Simulation summary

| Compound | System | Method | Remark | Adsorption energy of the intact molecule, negative when bound [eV] |
|---|---|---|---|---|
| bare Ru(0001) | (cyclopentadienyl)tris(dimethylamido)hafnium adsorbed on a full inhibitor layer of benzotriazole (bound by benzotriazole → C6H5N3*; 1.9 per nm²), 1.57 nm² cell | optB88-vdW//r2SCAN+rVV10 | not checked against measurements | -1.26 |
| amorphous WO3 with 4.1 OH per nm² (a model of tungsten's native oxide) | MoCl5 adsorbed on a full inhibitor layer of trimethoxy(propyl)silane (bound by Si(nPr)(OMe)3 + H* → SiC5H13O2* + CH4O; 2.0 per nm²), 1.46 nm² cell | HSE06-D3(BJ)//r2SCAN+rVV10 | not checked against measurements; one patch of a glass that a learned potential made | -0.67 |
| bare Cu(100) | MoCl5 adsorbed on a full inhibitor layer of (dimethylamino)trimethylsilane (bound by SiMe3(NMe2) → SiC5H14N* + ½ H2; 2.0 per nm²), 1.01 nm² cell | r2SCAN+rVV10 | not checked against measurements; the adsorbed precursor is ionized, so this holds only at about one per cell | -2.11 |
| clean (100) surface of TiN | GaCl3 adsorbed on a full inhibitor layer of butanethiol (bound by BuSH → C4H9S* + ½ H2; 5.6 per nm²), less one molecule per cell,, surface cell area 1.78 nm² | optB88-vdW//r2SCAN+rVV10 | not checked against measurements; the reference layer relaxed to a lower form | -0.60 |
| non-crystalline Al2O3 with 7.2 surface OH groups per square nanometer | MoO2Cl2 adsorbed on a full inhibitor layer of butylsilane (bound by SiH3(nBu) + H* → SiC4H11* + H2; 2.7 per nm²), surface cell area 1.11 nm² | r2SCAN+rVV10 | not checked against measurements; one patch of a glass that a learned potential made; the slab has a lower form | -0.76 |
| W (110), bare | tetraisopropoxohafnium adsorbed on a full inhibitor layer of aniline (bound by aniline → C6H6N* + ½ H2; 2.7 per nm²), surface cell area 1.48 nm² | r2SCAN+rVV10 | not checked against measurements | -1.38 |
| amorphous HfO2 with 6.7 OH per nm² | (cyclopentadienyl)indium adsorbed on a full inhibitor layer of (dimethylamino)trimethylsilane (bound by SiMe3(NMe2) + H* → SiC3H9* + C2H7N; 2.5 per nm²), 1.19 nm² cell | rev-vdW-DF2//r2SCAN+rVV10 | not checked against measurements; one patch of a glass that a learned potential made | -0.54 |
| non-crystalline SiO2 with 4.1 surface OH groups per square nanometer | dicarbonyl(cyclopentadienyl)cobalt adsorbed on a full inhibitor layer of (dimethylamino)trimethylsilane (bound by SiMe3(NMe2) + H* → SiC3H9* + C2H7N; 2.8 per nm²), less one molecule per cell,, surface cell area 1.45 nm² | HSE06-D3(BJ)//r2SCAN+rVV10 | not checked against measurements; one patch of a glass that a learned potential made; the slab has a lower form | -0.68 |